Simulation summary

Compound, System, Functional, Remark, Result
amorphous In-Ga-Zn oxide (In:Ga:Zn = 3:1:1), "In atom (bonded to 5 O; 3.33 Å from the defect) at interstitial H (charge -1; as H on metal; nearest metals Zn at 1.6 Å, Ga at 1.8 Å, In at 3.1 Å, In at 3.3 Å and In at 3.3 Å)", LAK on r²SCAN geometries, "such values missed their lab check, which had only other elements; a learned potential made the glass; usually not the lowest form at this charge", quadrupole coupling C_Q of ¹¹⁵In 272 MHz
amorphous InZnO_x (In/Zn = 5/1), "In atom (bonded to 6 O at 2.12 to 2.36 Å), pristine, quenched model 3", HSE06 on r²SCAN geometries, "such values missed their lab check, which had only other elements; a learned potential made the glass; the sign means little, as η is near 1", quadrupole coupling C_Q of ¹¹⁵In 97 MHz
amorphous InGaO_x (In/Ga = 2/1), "In atom (bonded to 7 O; to 6 O without the defect; 3.66 Å from the defect) at interstitial H (charge -1; as a hydroxyl; nearest metals Ga at 2.5 Å, In at 2.7 Å, In at 2.8 Å, In at 3.0 Å and In at 3.1 Å)", DFT-r2SCAN, "such values missed their lab check, which had only other elements; a learned potential made the glass; it may ionize in a larger cell; metals trap two of the electrons, and in HSE06 such forms are almost never as stable as charge +1; includes a lasting rearrangement of the glass", quadrupole coupling C_Q of ¹¹⁵In 156 MHz; field-gradient asymmetry η 0.74
amorphous InGaO_x (In/Ga = 3/1), "In atom (bonded to 5 O; 3.70 Å from the defect) at an O vacancy (charge +2; the missing O was bonded to 4 In; nearest metals In at 2.1 Å, In at 2.2 Å, In at 2.4 Å, In at 2.6 Å and In at 3.5 Å)", DFT-r2SCAN, "such values missed their lab check, which had only other elements; a learned potential made the glass; the structure isn't a minimum in HSE06", quadrupole coupling C_Q of ¹¹⁵In 285 MHz; field-gradient asymmetry η 0.56
a-In2O3, "In atom (bonded to 6 O; to 5 O without the defect; 2.68 Å from the defect) at interstitial H (charge -1; as a hydroxyl; nearest metals In at 2.6 Å, In at 2.7 Å, In at 2.7 Å, In at 2.9 Å and In at 2.9 Å)", HSE06 on r²SCAN geometries, "such values missed their lab check, which had only other elements; a learned potential made the glass; metals trap two of the electrons, and in HSE06 such forms are almost never as stable as charge +1; includes a lasting rearrangement of the glass", quadrupole coupling C_Q of ¹¹⁵In -215 MHz